* MoSeTe (space group P-3m1), +3% (0001) biaxial strain: PET-OMAD-S+D3(BJ) (machine-learned potential) average volume per atom 21.6 Å^3/atom
* CsMgF$_{3}$ (space group Pm-3m): DFT (PBEsol) average volume per atom 14.6 Å^3/atom
* LiNbS$_{2}$ (space group P-6m2): DFT (PBE) (remark: doubtful: it includes the strain energy of another functional's geometry) formation enthalpy -1.13 eV/atom
* Ir2Pt2GeSi3 (space group Pm), +2% uniaxial strain along [100]: PET-OMAD-S (machine-learned potential) average volume per atom 14.9 Å^3/atom
* Mo$_{4}$GaTe$_{8}$ (space group F-43m), +1% (001) biaxial strain: DFT (PBE) average volume per atom 25.8 Å^3/atom
* ZrRuCo$_{5}$Ge$_{6}$ (space group Cmm2), -1.5% (010) biaxial strain: DFT (PBEsol) near-Fermi-level density of states (DOS, window half-width ≈ 0.4 eV) 0.716 states/eV per atom, E$_{strained}$ − E$_{unstrained}$ 8.071 meV/atom, average in-plane stress (tensile positive) -6.685 GPa
* SrPbZrTiO$_{6}$ (space group F-43m): PW91 average volume per atom 13.3 Å^3/atom
* Ba2STe (space group R-3m), +0.75% biaxial strain in the (0001) plane: DFT (PBEsol) static dielectric constant ε$_{0}$ 14.4